When a (110)-oriented orthorhombic CdZnMnTe$_{3}$ surface (space group Imm2) is calculated with r²SCAN+rVV10, the surface energy γ is 0.5 J/m^2. When the (30-1) surface of Be2Si2As3P (space group C2) is calculated with r2SCAN, the surface energy γ is 1.1 J/m^2. We ran r2SCAN on a (10-1)-oriented monoclinic ScHf$_{5}$N$_{6}$ surface (space group C2/m) and found that its surface energy γ is 1.7 J/m^2. We ran r2SCAN on a (11-21)-oriented hexagonal DyPdIn surface (space group P-62m) and found that its surface energy γ is 1.1 J/m^2. When a (10-11)-oriented hexagonal Zr$_{2}$Mn$_{12}$GaSn$_{11}$ surface (space group P-6m2) is calculated with r2SCAN, the surface energy γ is 1.0 J/m^2. When a (041)-oriented orthorhombic Sc$_{2}$Ni$_{2}$Sn surface (space group Cmmm) (ISPIN = 1) is calculated with r2SCAN, the surface energy γ is 1.4 J/m^2. When a (03-2)-oriented triclinic Ag$_{3}$Cu$_{3}$P$_{2}$S$_{8}$ surface (space group P1) is calculated with r2SCAN (remark: perhaps lowered by a distortion), the surface energy γ is 0.2 J/m^2. When the (114) surface of ScPd2Si2 (space group I4/mmm) is calculated with r2SCAN, the surface energy γ is 1.5 J/m^2. We ran r2SCAN on the (112) surface of W2CoB2 (space group Immm) (no spin) and found that its surface energy γ is 3.3 J/m^2. When a (221)-oriented tetragonal Nb$_{2}$FeB$_{2}$ surface (space group P4/mbm) is calculated with r2SCAN, the surface energy γ is 3.4 J/m^2. We ran r2SCAN on a (310)-oriented monoclinic Y$_{5}$Mo$_{2}$O$_{12}$ surface (space group C2/m) and found that its surface energy γ is 1.5 J/m^2. We ran r2SCAN on a (0001)-oriented rhombohedral YNi$_{3}$ surface (space group R-3m) and found that its surface energy γ is 1.6 J/m^2. When a (001)-oriented anticotunnite Rb$_{2}$S surface is calculated with r2SCAN, the surface energy γ is 0.2 J/m^2. When a (111)-oriented cubic YZrFe$_{4}$ surface (space group F-43m) is calculated with r2SCAN, the surface energy γ is 1.9 J/m^2. When a (10-3)-oriented monoclinic ZrSe$_{3}$ surface (space group P2$_{1}$/m) is calculated with r²SCAN+rVV10, the surface energy γ is 0.3 J/m^2. We ran r2SCAN on the (101) surface of Zn2Ge2AsP3 (space group C2) and found that its surface energy γ is 0.9 J/m^2.